Computed values

| Formula | Symmetry | Method | Remark | Result |
|---|---|---|---|---|
| V8Se3S | I4mm | r2SCAN+D3(BJ) | - | mean density of states in a window of roughly ±0.4 eV centred on E_F 0.730 states/eV per atom; frequency of the highest optical mode at Γ in the computed cell 371.9 1/cm; E_mix (ref. V2S and V2Se, both P4/nmm) 1.191 meV atom⁻¹ |
| Sm-Ag-In compound SmAg2In | I4/mmm | HSE | - | mean density of states in a window of roughly ±0.4 eV centred on E_F 0.777 states/eV per atom; max. atomic spin moment m_s 5.234 Bohr magnetons |
| Ba-Sr-Cu-Al compound Ba2SrCu6Al3 | C2/m | GGA-PBEsol | doubtful: the k-mesh, or the interpolation on it, may be too coarse | mean density of states in a window of roughly ±0.4 eV centred on E_F 0.571 states/eV per atom |
| ordered Sn0.4Si0.1Ge0.5 | Imm2 | GGA-PBEsol | - | mean density of states in a window of roughly ±0.4 eV centred on E_F 0.114 states/eV per atom; G_H 31.24 GPa; E_Hill 78.95 GPa; frequency of the highest optical mode at Γ in the computed cell 344.1 1/cm; E_mix (ref. Sn2Si3 and Sn2Ge3, both Imm2) 0.448 meV atom⁻¹; Poisson's ratio (Hill) 0.264 |